First-principles data

clean anatase TiO₂(101) with adsorbed SiHCl₃ (adsorbed as the whole molecule, 0.86 per square nanometre) was studied in r2SCAN+rVV10 (remark: at best metastable, as a reacted form is lower in r2SCAN+rVV10), where its surface preparation energy (distortion to the adsorption geometry) equals 0.03 eV, its deformation energy of the adsorbate equals 0.02 eV, its adsorbate-surface interaction energy relative to the deformed fragments equals -0.77 eV, its E_c^nl contribution to E_ads equals -0.35 eV, its ZPE change on adsorption equals 0.02 eV and its highest normal-mode wavenumber of the adsorbate in the harmonic approximation equals 2343 1/cm.
B-substituted wurtzite AlN (4.17% cation-site substitution) ((0001) film, +3% biaxial strain, Al₄₆B₂N₄₈ SQS cell, homogeneous polarization switching via the h-BN-like structure) was studied in r2SCAN meta-GGA (remark: the same calculation in r2SCAN+rVV10 missed its lab check; real films switch at far lower fields), where its intrinsic coercive field from the maximum slope of the switching path, forward equals 26.4 MV/cm and its E_c,int from the path's maximum slope, backward direction equals 26.3 MV/cm.
Within RPBE at r2SCAN's lattice, a nitrogen-on-gallium antisite defect (N_Ga) in gallium mononitride (charge +2, Cs symmetry, local vibrational mode: the highest of 7, mainly a stretch of N-N) is found to have an ω_harm of 872 1/cm.
Within harmonic transition-state theory on RPBE//rev-vdW-DF2, the reaction Si(CH3)3(N(C(CH3)(NCH3))(CH3))* → Si(CH3)2(N(C(CH3)(NCH3))(CH3))* + CH3* on Cu(111) is found to have a log10 of the reverse reaction rate per site in s⁻¹ at unit coverages and 300 °C of -1.5 and a log10 of the reactive sticking coefficient at 300 °C of -33.8.
An In atom (bonded to 6 O; to 5 O without the defect; 2.66 Å from the defect) at interstitial H (charge -1; as a hydroxyl; nearest metals Zn at 2.6 Å, In at 2.7 Å, In at 2.8 Å, In at 3.0 Å and Ga at 3.2 Å) in amorphous mixed oxide of indium, gallium and zinc in the atomic proportions 2:2:1 was studied in r2SCAN meta-GGA (remark: such values missed their lab check, which had only other elements; a learned potential made the glass; metals trap two of the electrons, and in HSE06 such forms are almost never as stable as charge +1; includes a lasting rearrangement of the glass), where its ¹¹⁵In nuclear quadrupole coupling constant (C_Q) equals -160 MHz and its asymmetry parameter η of the electric field gradient tensor equals 0.82.
Within r2SCAN meta-GGA, Ti_Zn + H near the interface of amorphous Al₂O₃ on amorphous InGaZn₄O₇ (a-InGaZn₄O₇ side of interface 1, d = 2.3 Å) (remark: one site in one model; includes a wider rearrangement of the stack; not checked against measurements) is found to have a binding energy relative to interstitial H 6.9 Å into amorphous InGaZn₄O₇, bound positive, Fermi level at the amorphous InGaZn₄O₇ valence band edge of -0.61 eV, a binding energy of H relative to interstitial H at 6.9 Å into the amorphous InGaZn₄O₇, positive for bound, E_F at the a-InGaZn₄O₇ midgap of -0.61 eV and an E_B, positive when bound, relative to interstitial H 6.9 Å deep in amorphous InGaZn₄O₇, E_F = E_CBM of amorphous InGaZn₄O₇ of -0.61 eV.
Within transition-state theory on PBEsol with r2SCAN+rVV10's prefactor, an isolated Ru adatom on Mo(110) whose top layer contains Pb at a fraction of 1/4 (remark: not checked against measurements; the adatom is metastable, as it's lower once it enters or rearranges the surface; the added element's arrangement is assumed; the prefactor is assumed, and may be tenfold off) is found to have an exchange rate per path with a surface atom at 25 °C of 170 s⁻¹, an exchange rate per path with a surface atom at 100 °C of 16000 s⁻¹, an exchange rate per path with a surface atom at 250 °C of 2.9e+06 s⁻¹ and an exchange rate per path with a surface atom at 400 °C of 5.2e+07 s⁻¹.
diffusion of the Si vacancy along the coincidence interface of Si-terminated CoSi2(111) with bcc Ta(110) (near-coincidence match 5:8, rotated through 24.7°, Ta layer strained in plane by 0.5% and -1.5%) was studied in DFT (PBEsol) (remark: the same calculation in r2SCAN missed its lab check; an idealized interface), where its defect segregation energy with respect to bulk CoSi₂ (negative = bound) equals -1.59 eV.
Within DFT (PBEsol), held-flat layered hexagonal Al₀.₈₃Sc₀.₁₇N with 6.25% O substituting on the anion sublattice and 2.08% charge-compensating vacancies on the cation sublattice (unstressed, disorder represented by a single Al₃₉Sc₈N₄₅O₃ quasirandom cell) (remark: not checked against measurements) is found to have an energy above the wurtzite phase of 99.1 meV per formula unit.
gaseous CuCp(N2) (name: (cyclopentadienyl)(dinitrogen)copper) was studied in ωB97M-V//ωB97X-D3(BJ) (remark: a structure keeps a stray imaginary mode), where its energy of the relaxed cation relative to the cation at the neutral geometry equals -0.13 eV.
Within optB88-vdW//rev-vdW-DF2, the reaction Ru(C6H6)(tmm)(g) + 4 O2(g) → Ru(s) + C6H6(g) + 4 CO2(g) + 3 H2(g) (tmm: trimethylenemethane) (remark: this method missed its lab check, putting depositions too far uphill) is found to have a reaction energy from total electronic energies of -17.52 eV, a Gibbs free energy change at 200 °C for gaseous reactants and products each at 1 bar of -19.59 eV, a Gibbs free energy change at 300 °C for gaseous reactants and products each at 1 bar of -19.93 eV and a Gibbs free energy change at 400 °C for gaseous reactants and products each at 1 bar of -20.29 eV.
Within PBE0-D3(BJ)//ωB97X-D3(BJ), dissociative electron capture by gaseous MoCl₅ to give MoCl₄ + Cl⁻ (remark: not checked against measurements) is found to have a 0 K thermochemical limit for the reaction of -1.67 eV.
Within r2SCAN + SOC, Ca₃Ir₄Ge₄ (I-43m) (at the r2SCAN equilibrium geometry) is found to have a product of bulk resistivity and electron mean free path, ρ₀λ, for constant mean free path of 33.1 ×10⁻¹⁶ Ω m².
Within r2SCAN meta-GGA, B on Be's site next to interstitial H in wurtzite BeO (P63mc) (charge -2, C1 symmetry, local vibrational mode: the 2nd highest of 3, a bend or wag of H across its bond to B) is found to have a kinetic energy distribution (KED) fraction for the H atom in the defect of 0.91, a mode kinetic energy fraction on O at 1.57 Å from the defect's B of 0.04 and an angle of the mode eigenvector to the crystallographic c axis at the defect's hydrogen atom of 58 deg.
Within LAK + Boltzmann transport with a constant mean free path, BaTl₂ (P6₃/mmc) (at the r2SCAN equilibrium geometry) (remark: the same calculation in r2SCAN missed its lab check; the mean Hall coefficient's sign depends on the scattering that is assumed) is found to have an ordinary Hall effect (OHE) coefficient in a weak a-axis magnetic field at 295 K (negative for electrons) of 13.5 ×10⁻¹⁰ m³/C, a low-field ordinary Hall coefficient R_H at 295 K for B ∥ c of 3.64 ×10⁻¹⁰ m³/C and a 295 K ordinary Hall coeff. (low field, avg. over directions, − for electrons, + for holes) of 10.2 ×10⁻¹⁰ m³/C.
An H atom (of a hydroxyl; nearest O at 0.979 and 2.07 Å; its O has Ga at 1.92 Å (which has 5 O), Ga at 2.06 Å (5 O)) at interstitial H (charge -1; as a hydroxyl; nearest metals Ga at 2.4 Å, Ga at 2.6 Å, Zn at 2.9 Å, In at 2.9 Å and Zn at 3.0 Å) in glassy InGaZnO₄ was studied in r2SCAN meta-GGA (remark: such values missed their lab check, which had only other elements; a learned potential made the glass; it may ionize in a larger cell; metals trap two of the electrons, and in HSE06 such forms are almost never as stable as charge +1; includes a lasting rearrangement of the glass), where its ²H quadrupolar coupling constant (C_Q) equals 0.253 MHz and its asymmetry parameter η of the electric field gradient tensor equals 0.09.